Within RPBE on r²SCAN geometries, a Cr interstitial defect in IrSi [#62] (remark: not checked against measurements) is found to have a solution energy (against bulk Cr) of 1.73 eV. Within r²SCAN+rVV10 on r²SCAN geometries, an extra Pt atom in amorphous HfO2 (charge +4, Fermi level at mid-gap, mean over cells' lowest sites) (remark: not checked against measurements; a learned potential made the glass; the glass settled further in some cells) is found to have a solution energy (against bulk Pt) of 5.68 eV and a solution energy (against a free Pt atom) of -0.43 eV. A P interstitial defect in TiN [#225] (most stable configuration, P on the site of a displaced N atom, 6 Ti and 2 N neighboring P, host N left off lattice positions, P from PH₃ with H₂ evolution) was studied in r²SCAN+rVV10 on rescaled r²SCAN geometries (remark: not checked against measurements; the small cell strains the interstitial, raising its energy), where its solution energy (without zero-point energy) equals 8.36 eV and its solution energy (with zero-point energy from r2SCAN) equals 8.21 eV. interstitial Ir in amorphous MgAl₂O₄ (net charge +2, Fermi energy at midgap, cell average over ground-state sites) was studied in DFT-r2SCAN (remark: not checked against measurements; a learned potential made the glass), where its solution energy (against bulk Ir) equals 5.10 eV and its solution energy (against a free Ir atom) equals -2.00 eV. interstitial Pt in amorphous Si₂N₂O (net charge +3, Fermi energy at midgap, cell average over ground-state sites) was studied in DFT-r2SCAN (remark: not checked against measurements; a learned potential made the glass; charge or spin leaves the guest in some cells; the guest binds to a flaw of the glass in some cells), where its solution energy (against bulk Pt) equals 8.41 eV and its solution energy (against a free Pt atom) equals 2.74 eV. An I interstitial defect in Pt [#225] (lowest-energy site, I referenced to HI with H₂ as by-product) was studied in PBEsol on rescaled r²SCAN geometries (remark: not checked against measurements; run without spin, though r2SCAN would give the crystal moments; the small cell strains the interstitial, raising its energy), where its solution energy (without zero-point energy) equals 7.71 eV and its solution energy (with zero-point energy from r2SCAN) equals 7.73 eV. A Sc-for-Al substitution in Ti₂AlN [#194] was studied in RPBE on r²SCAN geometries (remark: not checked against measurements), where its solution energy (against bulk Sc and bulk Al) equals 1.16 eV. Within DFT-r2SCAN, a Sc-for-Ru substitution in RuAl [#221] (remark: not checked against measurements) is found to have a solution energy (against bulk Sc and bulk Ru) of 0.24 eV. Within DFT-r2SCAN, Mn on Mo's site in Mo3Si [Pm-3n] (remark: not checked against measurements) is found to have a solution energy (against bulk Mn and bulk Mo) of 0.59 eV. interstitial Hf in amorphous W₅₀Si₂₀N₃₀ (initially placed in the largest voids and relaxed, averaged over sites) was studied in PBEsol on r²SCAN geometries (remark: not checked against measurements; a learned potential made the glass; the glass settled further at some sites), where its solution energy (against bulk Hf) equals -1.86 eV. an extra Rh atom in amorphous ZrSiO4 (charge +1, Fermi level at mid-gap, mean over cells' lowest sites) was studied in DFT-r2SCAN (remark: not checked against measurements; a learned potential made the glass), where its solution energy (against bulk Rh) equals 1.77 eV and its solution energy (against a free Rh atom) equals -3.63 eV. Br trapped at a vacancy of Ta in TaC [Fm-3m] (Br next to 5 Ta and 9 C, host C displaced off the lattice sites, including the vacancy's formation, Br taken from HBr with release of H2, removed Ta referred to the pure element) was studied in r²SCAN+rVV10 on rescaled r²SCAN geometries (remark: not checked against measurements), where its solution energy (without zero-point energy) equals 9.39 eV and its solution energy (with zero-point energy from r2SCAN) equals 9.41 eV. Within PBEsol on r²SCAN geometries, a Fe-for-N substitution in HfN [#225] (remark: not checked against measurements) is found to have a solution energy (against bulk Fe and N2) of 6.23 eV. Within RPBE on r²SCAN geometries, Ta on Al's site in RhAl [Pm-3m] (remark: not checked against measurements; may not be converged with the cell's size) is found to have a solution energy (against bulk Ta and bulk Al) of 1.76 eV. Within PBE0-D3(BJ) on r²SCAN+rVV10 geometries, one CH4 molecule in TiSi₂O₆ glass (energetically preferred site in one glass model, centered 3.04 Å from the nearest atom of the unperturbed network, closest approach H–O at 2.56 Å) (remark: not checked against measurements; a learned potential made the glass) is found to have a solution energy (from the free gas, negative if bound) of -0.33 eV. Within DFT-r2SCAN, a N interstitial defect in NbC [#225] (N absorbed from N₂ gas into its preferred site, coordinated to 1 C) (remark: not checked against measurements; the defect's cell may have distorted, which slightly raises its energy) is found to have a solution energy (without zero-point energy) of 3.64 eV and a solution energy (with zero-point energy) of 3.70 eV.